Calculated properties

Q: What does r2SCAN+rVV10 give for Zn2InOF5 (Cmmm, #65)?
A: The energy separation to the next conduction band at the CBM is 2.85 eV, the minimum splitting between the top two valence bands near the VBM is 0.75 eV, the hole effective mass in the lightest direction is 1.93 m₀, the energy separation between the VBM and the opposite-spin valence band edge is 0.00 eV and the energy separation to the next band at the valence band maximum is 1.02 eV.

Q: What does r2SCAN meta-GGA give for ordered CdSe0.25S0.75 (I-42m, #121)?
A: The energy separation to the next conduction band at the CBM is 2.38 eV, the minimum splitting between the top two valence bands near the VBM is 0.00 eV, the hole effective mass in the lightest direction is 0.87 m₀, the hole effective mass in the heaviest direction is 0.88 m₀, the energy separation between the VBM and the opposite-spin valence band edge is 0.00 eV and the energy separation to the next band at the valence band maximum is 0.00 eV.

Task: estimate the r2SCAN meta-GGA result for BaCd2P2 (P-3m1).
Answer: energy separation to the next conduction band at the CBM 1.09 eV, minimum splitting between the top two valence bands near the VBM 0.00 eV, hole effective mass in the lightest direction 0.35 m₀, hole effective mass in the heaviest direction 0.70 m₀, energy separation between the VBM and the opposite-spin valence band edge 0.00 eV and energy separation to the next band at the valence band maximum 0.00 eV

Task: estimate the r2SCAN meta-GGA result for KSbO(OH)4 (P-1, #2).
Answer: energy separation to the next conduction band at the CBM 2.33 eV, minimum splitting between the top two valence bands near the VBM 0.11 eV, hole effective mass in the lightest direction 2.03 m₀, energy separation between the VBM and the opposite-spin valence band edge 0.00 eV and energy separation to the next band at the valence band maximum 0.20 eV

Task: estimate the r2SCAN meta-GGA result for MgZn2NF3 (P4/mmm, #123).
Answer: energy separation to the next conduction band at the CBM 2.20 eV, minimum splitting between the top two valence bands near the VBM 0.00 eV, hole effective mass in the lightest direction 0.75 m₀, hole effective mass in the heaviest direction 1.20 m₀, energy separation between the VBM and the opposite-spin valence band edge 0.00 eV and energy separation to the next band at the valence band maximum 0.00 eV

Q: What does r2SCAN+U give for Bi2NiMnO6 (C2/c, #15)?
A: The energy separation to the next conduction band at the CBM is 0.74 eV, the minimum splitting between the top two valence bands near the VBM is 0.00 eV, the hole effective mass in the lightest direction is 1.44 m₀, the hole effective mass in the heaviest direction is 4.98 m₀, the energy separation between the VBM and the opposite-spin valence band edge is 0.08 eV and the energy separation to the next band at the valence band maximum is 0.24 eV.

Q: What does r2SCAN+rVV10 give for ordered Hg0.75Cd1.25AsBr (P2/m, #10)?
A: The energy separation to the next conduction band at the CBM is 0.72 eV, the minimum splitting between the top two valence bands near the VBM is 0.22 eV, the hole effective mass in the lightest direction is 0.18 m₀, the hole effective mass in the heaviest direction is 1.87 m₀, the energy separation between the VBM and the opposite-spin valence band edge is 0.00 eV and the energy separation to the next band at the valence band maximum is 0.99 eV.

Q: What does r2SCAN meta-GGA give for SiO2 (P212121, #19)?
A: The energy separation to the next conduction band at the CBM is 0.37 eV, the minimum splitting between the top two valence bands near the VBM is 0.00 eV, the hole effective mass in the lightest direction is 2.39 m₀, the hole effective mass in the heaviest direction is 25.08 m₀, the energy separation between the VBM and the opposite-spin valence band edge is 0.00 eV and the energy separation to the next band at the valence band maximum is 0.02 eV.

Task: estimate the r2SCAN meta-GGA result for BaCd3Sn4P8 (P-4, #81).
Answer: energy separation to the next conduction band at the CBM 0.97 eV, minimum splitting between the top two valence bands near the VBM 0.00 eV, hole effective mass in the lightest direction 3.24 m₀, hole effective mass in the heaviest direction 8.57 m₀, energy separation between the VBM and the opposite-spin valence band edge 0.00 eV and energy separation to the next band at the valence band maximum 0.44 eV

Task: estimate the r2SCAN+rVV10 result for Ca2PbS3 (Cmcm).
Answer: energy separation to the next conduction band at the CBM 0.01 eV, minimum splitting between the top two valence bands near the VBM 0.00 eV, hole effective mass in the lightest direction 0.14 m₀, hole effective mass in the heaviest direction 43.52 m₀, energy separation between the VBM and the opposite-spin valence band edge 0.00 eV and energy separation to the next band at the valence band maximum 0.12 eV

Task: estimate the r2SCAN meta-GGA result for MgZn4O5 (P21).
Answer: energy separation to the next conduction band at the CBM 3.71 eV, minimum splitting between the top two valence bands near the VBM 0.00 eV, hole effective mass in the lightest direction 2.19 m₀, hole effective mass in the heaviest direction 3.07 m₀, energy separation between the VBM and the opposite-spin valence band edge 0.00 eV and energy separation to the next band at the valence band maximum 0.00 eV

Task: estimate the r2SCAN meta-GGA result for Sr2OBr2 (Ibam, #72).
Answer: energy separation to the next conduction band at the CBM 1.62 eV, minimum splitting between the top two valence bands near the VBM 0.06 eV, hole effective mass in the lightest direction 1.72 m₀, energy separation between the VBM and the opposite-spin valence band edge 0.00 eV and energy separation to the next band at the valence band maximum 0.22 eV

Task: estimate the r2SCAN meta-GGA result for ordered Sn0.5Ge0.5S (Pmn21, #31).
Answer: energy separation to the next conduction band at the CBM 1.29 eV, minimum splitting between the top two valence bands near the VBM 0.14 eV, hole effective mass in the lightest direction 0.26 m₀, hole effective mass in the heaviest direction 2.91 m₀, energy separation between the VBM and the opposite-spin valence band edge 0.00 eV and energy separation to the next band at the valence band maximum 0.49 eV

Task: estimate the r2SCAN meta-GGA result for MgZnSi2As4 (I-4).
Answer: energy separation to the next conduction band at the CBM 0.12 eV, minimum splitting between the top two valence bands near the VBM 0.10 eV, hole effective mass in the lightest direction 0.30 m₀, hole effective mass in the heaviest direction 0.49 m₀, energy separation between the VBM and the opposite-spin valence band edge 0.00 eV and energy separation to the next band at the valence band maximum 0.18 eV

Task: estimate the r2SCAN+rVV10 result for Cd2AsBr (Pmc21, #26).
Answer: energy separation to the next conduction band at the CBM 1.22 eV, minimum splitting between the top two valence bands near the VBM 0.00 eV, hole effective mass in the lightest direction 0.34 m₀, hole effective mass in the heaviest direction 3.60 m₀, energy separation between the VBM and the opposite-spin valence band edge 0.00 eV and energy separation to the next band at the valence band maximum 0.08 eV

Q: What does r2SCAN meta-GGA give for Ca3Be3Te2O12 (Ia-3d, #230)?
A: The energy separation to the next conduction band at the CBM is 0.43 eV, the minimum splitting between the top two valence bands near the VBM is 0.00 eV, the hole effective mass in the lightest direction is 3.40 m₀, the hole effective mass in the heaviest direction is 3.40 m₀, the energy separation between the VBM and the opposite-spin valence band edge is 0.00 eV and the energy separation to the next band at the valence band maximum is 0.00 eV.

Task: estimate the r2SCAN meta-GGA result for Zr3GeO8 (I-42m, #121).
Answer: energy separation to the next conduction band at the CBM 0.15 eV, minimum splitting between the top two valence bands near the VBM 0.00 eV, hole effective mass in the lightest direction 2.40 m₀, hole effective mass in the heaviest direction 2.77 m₀, energy separation between the VBM and the opposite-spin valence band edge 0.00 eV and energy separation to the next band at the valence band maximum 0.00 eV

Q: What does r2SCAN+U give for La2NiMnO6 (P21/c)?
A: The energy separation to the next conduction band at the CBM is 1.40 eV, the minimum splitting between the top two valence bands near the VBM is 0.00 eV, the hole effective mass in the lightest direction is 0.75 m₀, the hole effective mass in the heaviest direction is 2.88 m₀, the energy separation between the VBM and the opposite-spin valence band edge is 0.59 eV and the energy separation to the next band at the valence band maximum is 0.01 eV.

Task: estimate the r2SCAN+rVV10 result for NaAgGaAlO4 (P2/m, #10).
Answer: energy separation to the next conduction band at the CBM 1.27 eV, minimum splitting between the top two valence bands near the VBM 0.03 eV, hole effective mass in the lightest direction 1.79 m₀, energy separation between the VBM and the opposite-spin valence band edge 0.00 eV and energy separation to the next band at the valence band maximum 0.05 eV

Task: estimate the r2SCAN meta-GGA result for Ag2MgGeS4 (I-42m).
Answer: energy separation to the next conduction band at the CBM 1.93 eV, minimum splitting between the top two valence bands near the VBM 0.00 eV, hole effective mass in the lightest direction 1.05 m₀, hole effective mass in the heaviest direction 1.50 m₀, energy separation between the VBM and the opposite-spin valence band edge 0.00 eV and energy separation to the next band at the valence band maximum 0.00 eV

Task: estimate the r2SCAN meta-GGA result for Na2GeS3 (P21/c, #14).
Answer: energy separation to the next conduction band at the CBM 0.38 eV, minimum splitting between the top two valence bands near the VBM 0.05 eV, hole effective mass in the lightest direction 0.47 m₀, hole effective mass in the heaviest direction 4.21 m₀, energy separation between the VBM and the opposite-spin valence band edge 0.00 eV and energy separation to the next band at the valence band maximum 0.29 eV

Task: estimate the r2SCAN meta-GGA result for Ba2PbTiO6 (P4mm).
Answer: energy separation to the next conduction band at the CBM 2.57 eV, minimum splitting between the top two valence bands near the VBM 0.20 eV, hole effective mass in the lightest direction 1.05 m₀, energy separation between the VBM and the opposite-spin valence band edge 0.00 eV and energy separation to the next band at the valence band maximum 0.29 eV

Task: estimate the r2SCAN meta-GGA result for LiNb3O8 (P21/c, #14).
Answer: energy separation to the next conduction band at the CBM 0.09 eV, minimum splitting between the top two valence bands near the VBM 0.00 eV, hole effective mass in the lightest direction 3.35 m₀, hole effective mass in the heaviest direction 13.34 m₀, energy separation between the VBM and the opposite-spin valence band edge 0.00 eV and energy separation to the next band at the valence band maximum 0.17 eV

Q: What does r2SCAN meta-GGA give for CaAl2GeO6 (P21/c, #14)?
A: The energy separation to the next conduction band at the CBM is 1.87 eV, the minimum splitting between the top two valence bands near the VBM is 0.00 eV, the hole effective mass in the lightest direction is 3.06 m₀, the hole effective mass in the heaviest direction is 9.84 m₀, the energy separation between the VBM and the opposite-spin valence band edge is 0.00 eV and the energy separation to the next band at the valence band maximum is 0.23 eV.